Simulation summary

Q: What does DFT (LDA) give for SnCu2MgSe4 (P-42m) (remark: doubtful: the average over energy may be far from the value at the Fermi level itself, and can even change the other way)?
A: The DOS within ~0.4 eV of EF is 0.232 states/eV per atom.

Task: estimate the DFT-PBEsol result for a neutral vacant Rh site (next to 6 Ga, 6 Rh and 2 Sc) in Ga5Rh6Sc (C2/m) (cell size N_atoms = 36).
Answer: DOS within ~0.4 eV of EF 0.331 states/eV per atom

Task: estimate the rMS-RPBEl result for Sc on the Pt site in orthorhombic PtSi (Pnma) (1 out of 16).
Answer: DOS within ~0.4 eV of EF 0.279 states/eV per atom

Q: What does DFT-r2SCAN give for Cu3Ca2SrO6 (C2/m)?
A: The DOS within ~0.4 eV of EF is 0.180 states/eV per atom, the Hill shear modulus is 73.18 GPa, the aggregate Young's modulus Y (VRH) is 185.1 GPa, the energy relative to the composition-weighted average of SrCuO2 and CaCuO2 in their P4/mmm forms is 9.858 meV per atom, the Hill-averaged Poisson ratio is 0.264 and the isotropic aggregate VP is 6.647 km s⁻¹.

Q: What does DFT-PBEsol give for Ag substituting for Ir in TiIrAu (C2/m) (1 in 12)?
A: The DOS within ~0.4 eV of EF is 0.592 states/eV per atom.

Q: What does SOGGA give for a neutral vacant Ge site (site 5 of 5) in ordered Sn0.25Ge0.625Si0.125 (Pm) (cell size N_atoms = 32)?
A: The DOS within ~0.4 eV of EF is 0.217 states/eV per atom.

Q: What does DFT-r2SCAN give for Si substituting for In (13-fold site) in In8GaSn6 (R-3) (1 in 16)?
A: The DOS within ~0.4 eV of EF is 0.448 states/eV per atom.

Task: estimate the SOGGA result for Ga on the Si site in ordered ZrTiGe0.5Si0.5 (P4mm) (1 out of 4).
Answer: DOS within ~0.4 eV of EF 0.856 states/eV per atom

Q: What does DFT (LDA) give for Bi substituting for Ge (next to 1 Ge and 4 Rh) in Y2IrRh3Ge4 (C222) (1 in 12)?
A: The DOS within ~0.4 eV of EF is 0.502 states/eV per atom.

Q: What does DFT-HSE06 give for Ag on the In site in InRuLa3 (R3c) (1 out of 6)?
A: The DOS within ~0.4 eV of EF is 0.596 states/eV per atom.

Q: What does DFT-HSE06 give for Si on the C site in tetragonal YC2 (I4/mmm) (1 out of 16)?
A: The DOS within ~0.4 eV of EF is 0.226 states/eV per atom.

Q: What does DFT-PBEsol give for a neutral vacant In site in InSr2 (I4/mmm) (cell size N_atoms = 27)?
A: The DOS within ~0.4 eV of EF is 0.841 states/eV per atom.